Calculated properties

compound & symmetry & method & remark & ΔH$_f$ [eV per atom] \\
\hline
BaNi2Ga5 & Immm & SevenNet-0 (machine-learned potential) & - & -0.43 \\
As$_2$Ir$_2$O$_7$ & Fd$\bar{3}$m, cubic & MS1 & - & -0.75 \\
Lu$_3$NiGa$_2$Ge$_3$ & P$\bar{6}$2m, hexagonal & PET-OMat-S (machine-learned potential) & - & -0.57 \\
MoCo$_4$Al$_5$ & P4/mmm, tetragonal & PET-OMat-S (machine-learned potential) & - & -0.50 \\
CsLuCdTe$_3$ & Cmcm, orthorhombic & r²SCAN & - & -1.25 \\
LaWO$_4$ & Cmmm, orthorhombic & GGA-PBEsol & - & -2.54 \\
MgPd$_2$ & Pnma, orthorhombic & LDA & doubtful: it includes the strain energy of another functional's geometry & -0.58 \\
Cu2ZrTe3 & P21/m & r2SCAN+D3(BJ) & doubtful: it includes the strain energy of another functional's geometry & -0.56 \\